First-principles data

Ti on Al's site at the antiphase boundary on (112) in NiAl (Pm-3m) (with a shift of 1/2[11-1]) was studied in PBEsol on r²SCAN geometries (remark: not checked against measurements), where its E$_{seg}$ at the site nearest the fault plane, negative for binding equals -0.202 eV.
Within BEEF-vdW on rescaled rev-vdW-DF2 geometries, the I_Si defect 0.6 Å beneath the Co/Si-terminated (100) surface of CoSi (relaxed I position: off-site) (remark: the same calculation in rev-vdW-DF2 missed its lab check on pure metals) is found to have an energy change on moving the impurity to this site from an equivalent site 4.4 Å below the surface of -4.95 eV.
Within HSE06 on r²SCAN geometries (VASP), Ga on Si's site at the I3 (T2) stacking fault on (0001) in Si (P63/mmc) (charge -1) (remark: not checked against measurements) is found to have an E$_{seg}$ at the site nearest the fault plane, negative for binding of 0.009 eV.
Within PBEsol on r²SCAN geometries, substitutional Si on the N site at the (11$\bar{2}$0) prismatic stacking fault in AlN (P6$_{3}$mc) (1/2[1$\bar{1}$01] shift, net charge -1 in units of the elementary charge) (remark: not checked against measurements) is found to have an E$_{seg}$ at the site nearest the fault plane, negative for binding of -1.259 eV.
H_i at the I2 fault lying in the (0001) plane in InN (P6$_{3}$mc) (q = +1) was studied in r2SCAN (remark: not checked against measurements), where its minimum segregation energy over sites in the planar fault, for the side of the polar fault on which the defect has the lower energy, negative if bound to the fault equals -0.006 eV and its dopant segregation energy at the most favorable site near the fault, taken from the side of the polar fault with the lower dopant energy, negative values meaning segregation is favored equals -0.021 eV.
Si on As's site at the extrinsic stacking fault on (111) in GaAs (F-43m) (charge -1) was studied in r²SCAN (VASP) (remark: not checked against measurements; uncertain by about 0.005 eV from the potential step across the fault), where its dopant segregation energy at the site closest to the fault plane, taken from the side of the polar fault with the lower dopant energy, negative values meaning segregation is favored equals 0.008 eV and its dopant segregation energy at the most favorable site near the fault, taken from the side of the polar fault with the lower dopant energy, negative values meaning segregation is favored equals 0.007 eV.
Sb substituting for Mo at the unstable stacking fault for 1/2[11$\bar{1}$] slip on (112) in Mo (Im$\bar{3}$m) was studied in PBEsol on r²SCAN geometries (remark: not checked against measurements), where its E$_{seg}$ at the site nearest the fault plane, negative for binding equals -0.937 eV.
H in an interstitial site at the intrinsic (111) stacking fault in Au (Fm$\bar{3}$m) was studied in r²SCAN (VASP) (remark: not checked against measurements), where its segregation energy at the lowest-energy site in the fault (negative = bound) equals -0.034 eV.
Sn substituting for Ru at the I2 intrinsic stacking fault on (0001) in Ru (P6$_{3}$/mmc) was studied in r2SCAN (remark: not checked against measurements; the reference site may not be converged), where its E$_{seg}$ at the site nearest the fault plane, negative for binding equals -0.830 eV.
Within PBEsol on r²SCAN geometries, Al on Pt's site at the coherent twin boundary on (111) in Pt (Fm-3m) (remark: not checked against measurements) is found to have an E$_{seg}$ at the site nearest the fault plane, negative for binding of 0.012 eV and a minimum segregation energy among sites near the fault, negative if attractive of -0.016 eV.
Within RPBE on r²SCAN geometries, Ir substituting for Rh at the unstable stacking fault for 1/6[11$\bar{2}$] slip on (111) in Rh (Fm$\bar{3}$m) (remark: not checked against measurements) is found to have an E$_{seg}$ at the site nearest the fault plane, negative for binding of 0.049 eV and a minimum segregation energy among sites near the fault, negative if attractive of -0.010 eV.
Within HSE06 on r²SCAN geometries (VASP), Te on P's site at the coherent twin boundary on (111) in GaP (F-43m) (a rotation twin, charge +1) (remark: not checked against measurements; uncertain by about 0.005 eV from the potential step across the fault) is found to have a dopant segregation energy at the site closest to the fault plane, taken from the side of the polar fault with the lower dopant energy, negative values meaning segregation is favored of -0.033 eV.
I solute atom at an O lattice site near the I1 SF on (0001) of ZnO (P6$_{3}$mc) (q = +1) was studied in PBEsol on r²SCAN geometries (remark: not checked against measurements), where its dopant segregation energy at the site closest to the fault plane, taken from the side of the polar fault with the lower dopant energy, negative values meaning segregation is favored equals 0.005 eV and its dopant segregation energy at the most favorable site near the fault, taken from the side of the polar fault with the lower dopant energy, negative values meaning segregation is favored equals -0.046 eV.
Bi on W's site at the coherent twin boundary on (112) in W (Im-3m) was studied in r2SCAN (remark: not checked against measurements), where its E$_{seg}$ at the site nearest the fault plane, negative for binding equals -0.457 eV and its minimum segregation energy among sites near the fault, negative if attractive equals -0.647 eV.
The As vacancy at the antiphase boundary on (110) in AlAs (F-43m) (after sliding sideways from the ideal structure, charge +1) was studied in PBEsol on r²SCAN geometries (remark: not checked against measurements; the reference site may not be converged), where its E$_{seg}$ at the site nearest the fault plane, negative for binding equals -1.156 eV.
Arsenic occupying the silicon site at a single Shockley fault with (3,1) stacking on the (0001) plane of SiC (P6$_{3}$mc) (polytype 4H, Zhdanov numbers along the outward normal of the Si face, net charge +1) was studied in r²SCAN (VASP) (remark: not checked against measurements; uncertain by about 0.005 eV from the potential step across the fault), where its segregation energy (on the site nearest the fault plane, negative if bound, from the bulk's hexagonal site, from the side of the polar fault on which the guest's energy is lower) equals 0.026 eV and its segregation energy (on the lowest site near the fault, negative if bound, from the bulk's hexagonal site, from the side of the polar fault on which the guest's energy is lower) equals 0.000 eV.
Sn_Ta at the (112) CTB in Ta (Im$\bar{3}$m) (with an in-plane translation away from the ideal structure) was studied in PBEsol on r²SCAN geometries (remark: not checked against measurements), where its E$_{seg}$ at the site nearest the fault plane, negative for binding equals -0.087 eV.
Within BEEF-vdW on rescaled rev-vdW-DF2 geometries, the In_Rh substitutional defect 0.5 Å beneath the Si-terminated MnP-type RhSi(011) surface (In relaxes to an off-site position, axes chosen so that b < a < c) (remark: the same calculation in rev-vdW-DF2 missed its lab check on pure metals; reference state: a whole plane shifted sideways, so it may depend on the slab's size) is found to have an energy change on moving the impurity to this site from an equivalent site 3.3 Å below the surface of -1.42 eV.
Within r2SCAN, nitrogen interstitial at a coherent twin boundary (CTB) lying on (111) in Cu (Fm$\bar{3}$m) (remark: not checked against measurements) is found to have a segregation energy at the lowest-energy site in the fault (negative = bound) of -0.125 eV.
Within PBEsol on r²SCAN geometries, Al substituting for Rh at the (110) antiphase boundary in RhAl (Pm$\bar{3}$m) (fault vector 1/2[1$\bar{1}$1], slid laterally off the ideal configuration) (remark: not checked against measurements) is found to have an E$_{seg}$ at the site nearest the fault plane, negative for binding of -1.350 eV.
Au on Ag's site at the top of the slip by 1/6[11-2] on (111) in Ag (Fm-3m) was studied in RPBE on r²SCAN geometries (remark: not checked against measurements), where its E$_{seg}$ at the site nearest the fault plane, negative for binding equals 0.001 eV.
Pb_Ge at the (111) extrinsic stacking fault in Ge (Fd$\bar{3}$m) (q = 0) was studied in HSE06 on r²SCAN geometries (VASP) (remark: not checked against measurements), where its E$_{seg}$ at the site nearest the fault plane, negative for binding equals -0.002 eV and its minimum segregation energy among sites near the fault, negative if attractive equals -0.043 eV.
Substitutional V solute on the Ir site at a coherent (111) twin boundary in Ir (Fm$\bar{3}$m) was studied in r2SCAN (remark: not checked against measurements; the reference site may not be converged), where its E$_{seg}$ at the site nearest the fault plane, negative for binding equals -0.122 eV and its minimum segregation energy among sites near the fault, negative if attractive equals -0.140 eV.
Within HSE06 on r²SCAN geometries, Ag_Zn at the (111) CTB in ZnTe (F$\bar{4}$3m) (twinned by rotation, not reflection, net charge -1) (remark: not checked against measurements) is found to have a dopant segregation energy at the site closest to the fault plane, taken from the side of the polar fault with the lower dopant energy, negative values meaning segregation is favored of -0.001 eV.
Within HSE06 on r²SCAN geometries, Sn_Ga at the (111) intrinsic stacking fault in GaSb (F$\bar{4}$3m) (q = +1) (remark: not checked against measurements) is found to have a dopant segregation energy at the site closest to the fault plane, taken from the side of the polar fault with the lower dopant energy, negative values meaning segregation is favored of -0.022 eV.